First-principles data

crystal & case & method & remark & E$_{ads}$ of the molecule (negative = bound) [eV] \\
\hline
bare TiN(100) & butanoic acid adsorbed, 1.16 nm² cell & r2SCAN+rVV10 & not checked against measurements & -1.34 \\
amorphous HfO2 with 6.7 OH per nm² & pyrrole adsorbed, 1.19 nm² cell & r2SCAN+rVV10 & not checked against measurements; one patch of a glass that a learned potential made & -0.88 \\
OH-terminated disordered RuO$_{2}$ layer on Ru(0001) at 3.8 OH/nm², modelling native ruthenium oxide & HfCl4 adsorbed on a full inhibitor layer of bis(dimethylamino)dimethylsilane (bound by SiMe2(NMe2)2 + H* → SiC4H12N* + C2H7N; 1.9 per nm²), less one molecule per cell,, 1.57 nm² supercell & rev-vdW-DF2//r2SCAN+rVV10 & not checked against measurements; its electronic state is in doubt; one patch of a glass that a learned potential made & -1.74 \\
amorphous Al2O3 with 7.2 OH per nm² & (diethylamino)trimethylsilane adsorbed, 1.11 nm² cell & optB88-vdW//r2SCAN+rVV10 & not checked against measurements; one patch of a glass that a learned potential made; the slab has a lower form & -1.27 \\
bare W(110) slab & bis(ethylcyclopentadienyl)ruthenium adsorbed on a full inhibitor layer of aniline (bound by aniline → C6H6N* + ½ H2; 2.0 per nm²), 1.48 nm² supercell & optB88-vdW//r2SCAN+rVV10 & not checked against measurements & -1.21 \\
amorphous SiO$_{2}$ with 4.1 OH/nm² & MoCl5 adsorbed on a full inhibitor layer of ethanol (bound by EtOH + OH* → C2H5O* + H2O; 3.4 per nm²), 1.45 nm² supercell & optB88-vdW//r2SCAN+rVV10 & not checked against measurements; one patch of a glass that a learned potential made; the slab has a lower form & -0.85 \\
amorphous TiO$_{2}$ with 4.1 OH/nm² & trichloro(cyclopentadienyl)hafnium adsorbed, 1.46 nm² supercell & r2SCAN+rVV10 & not checked against measurements; one patch of a glass that a learned potential made & -1.82 \\
amorphous WO3 with 4.1 OH per nm² (a model of tungsten's native oxide) & acetic acid adsorbed, 1.46 nm² cell & r2SCAN+rVV10 & not checked against measurements; one patch of a glass that a learned potential made & -1.14 \\
bare Cu(111) slab & HfCl4 adsorbed on a full inhibitor layer of diethyl sulfide (bound by Et2S → C4H9S* + ½ H2; 2.7 per nm²), 1.48 nm² supercell & r2SCAN+rVV10 & not checked against measurements; the inhibitors move aside, over an unknown barrier & -1.12 \\
bare Ru(0001) slab & hexanethiol adsorbed, 1.01 nm² supercell & r2SCAN+rVV10 & - & -2.33 \\
bare Mo(110) slab & dicarbonyl(cyclopentadienyl)(ethyl)ruthenium adsorbed, 1.12 nm² supercell & r2SCAN+rVV10 & - & -4.31 \\
a-Si$_{3}$N$_{4}$ with 4.3 NH$_{2}$/nm² and 4.3 NH/nm² & (1,3-cyclohexadiene)(p-cymene)ruthenium adsorbed on a full inhibitor layer of acetic acid (bound by AcOH + NH2* → C2H3O2* + NH3; 4.3 per nm²), less one molecule per cell,, 1.16 nm² supercell & rev-vdW-DF2//r2SCAN+rVV10 & not checked against measurements; one patch of a glass that a learned potential made; the slab has a lower form & -0.88 \\